First-principles data

crystal & space group & system & theory & remark & result \\
\hline
trigonal ordered Zr$_{0.5}$Ti$_{0.5}$S$_2$O$_8$ & P$\bar{3}$ & treated as non-magnetic & r2SCANh & - & calculated band gap 3.27 eV \\
K2TiO3 & Cmcm & (112) surface & DFT-r2SCAN & - & surface energy 0.61 J/m² \\
monoclinic Ti$_3$Se$_4$ & C2/m & - & DFT-r2SCAN & - & volume 20.2 Å³ per atom \\
L10 NiPt & P4/mmm & - & DFT-r2SCAN & - & shear modulus 100 GPa; Young's modulus 263 GPa \\
tetragonal Co$_2$CeSi$_2$(103) surface & I4/mmm & - & DFT-r2SCAN & - & surface energy 1.61 J/m² \\
hexagonal Au$_5$Ba(20$\bar{2}$1) surface & P6/mmm & - & DFT-r2SCAN & on (20−21), next to Au and Ba & barrier to splitting adsorbed N2 in r2SCAN 5.05 eV; barrier to splitting gaseous N2 in r2SCAN 4.87 eV; energy of N2's fragments side by side in r2SCAN 3.77 eV; transition-state energy for splitting N2 in r2SCAN 4.869 eV \\
triclinic Ir$_6$Y$_{17}$SbO$_{36}$ & P1 & - & r2SCANh & - & calculated band gap with spin-orbit coupling 3.06 eV; density 6.94 g/cm³; energy above competing phases 104 meV/atom \\
monoclinic Fe$_3$CrAs$_4$ & Pm & - & DFT-r2SCAN & - & density 7.25 g/cm³; energy above competing phases 49 meV/atom; cohesive energy 3.75 eV/atom; states at Fermi level 0.52 per eV per atom \\
cubic Zr$_3$YN$_4$ & Pm$\bar{3}$m & Si interstitial & DFT-r2SCAN & with one N atom pushed out of its site & binding energy of one added Si atom -5.24 eV; volume that one added Si atom takes up 25.5 Å³ \\
LiLaAuGe2 & I-4m2 & - & DFT-r2SCAN & - & calculated band gap 0.00 eV \\
tetragonal AlKTe$_2$ & I4/mcm & - & DFT-HSE06 & - & magnetic moment 0.00 μB per atom \\
tetragonal InNbHf$_2$ & P4/mmm & - & r2SCAN+rVV10 & - & bulk modulus 119 GPa \\